Simulation summary

We ran DFT-LDA on Al1 As1 Ga1 Sb1 in No. 8 and found that its mean atomic volume is 25 Å³ per atom.